When the neutral Rh vacancy in tetragonal Rh<sub>2</sub>PdSe<sub>4</sub> (I4<sub>1</sub>/amd) (28-atom cell) is calculated with LDA, the electronic DOS in a window of about ±0.4 eV centered on the Fermi energy is 0.596 states/eV per atom.
When neutral C at an interstitial site in tetragonal CuAu<sub>6</sub> (P4/mmm) (28-atom cell) is calculated with HSE06, the electronic DOS in a window of about ±0.4 eV centered on the Fermi energy is 0.234 states/eV per atom.
We ran r2SCAN on the neutral Ta vacancy (site 3 of 4) in triclinic Ta<sub>4</sub>Zr<sub>3</sub>C<sub>7</sub> (P1) (42-atom cell) and found that its electronic DOS in a window of about ±0.4 eV centered on the Fermi energy is 0.236 states/eV per atom.
We ran vdW-DF3-opt2 on vanadium on the W site (next to 6 S) in orthorhombic W<sub>3</sub>NbS<sub>6</sub>Se<sub>2</sub> (Imm2) (1 in 6) and found that its electronic DOS in a window of about ±0.4 eV centered on the Fermi energy is 0.365 states/eV per atom.
When Ba5Zn3Cd3 (P-6m2) is calculated with r2SCAN+D4, the electronic DOS in a window of about ±0.4 eV centered on the Fermi energy is 0.865 states/eV per atom.
When Si on the Ga site in orthorhombic GaCo<sub>3</sub>Hf<sub>3</sub> (Cmcm) (1 in 6) is calculated with PBEsol, the electronic DOS in a window of about ±0.4 eV centered on the Fermi energy is 0.841 states/eV per atom.
When As on the Bi site in monoclinic Bi<sub>2</sub>Sn<sub>2</sub>Au<sub>3</sub> (C2/m) (25% As) is calculated with HISS, the electronic DOS in a window of about ±0.4 eV centered on the Fermi energy is 0.318 states/eV per atom.
We ran SCAN on Ga on the Ge site in hexagonal Rh<sub>3</sub>ZrGe<sub>2</sub> (P6<sub>3</sub>/mmc) (1 in 12) and found that its electronic DOS in a window of about ±0.4 eV centered on the Fermi energy is 0.306 states/eV per atom.
When a neutral Cu antisite on the Mg site (next to 1 Cu, 12 Mg and 1 Y) in monoclinic CuYMg<sub>11</sub> (C2/m) (52-atom cell) is calculated with HISS, the electronic DOS in a window of about ±0.4 eV centered on the Fermi energy is 0.409 states/eV per atom.
We ran LDA on orthorhombic Al<sub>4</sub>Cu<sub>2</sub>NiIr (Cmm2) and found that its electronic DOS in a window of about ±0.4 eV centered on the Fermi energy is 0.285 states/eV per atom.
When orthorhombic Al<sub>5</sub>Cr<sub>2</sub>V<sub>2</sub> (Immm) is calculated with r2SCAN (remark: doubtful), the electronic DOS in a window of about ±0.4 eV centered on the Fermi energy is 0.494 states/eV per atom, the spin polarization near E<sub>F</sub> is -15.75 %, the maximum zone-centre phonon frequency ω<sub>max</sub> of the modelled cell is 343.3 cm⁻¹ and the largest atomic spin magnetic moment is 3.214 Bohr magnetons.
We ran HSE12s on Au on the Ru site (14-fold site) in tetragonal Ru<sub>3</sub>Nb<sub>2</sub>Ca (P4/mmm) (1 in 12) and found that its electronic DOS in a window of about ±0.4 eV centered on the Fermi energy is 0.358 states/eV per atom.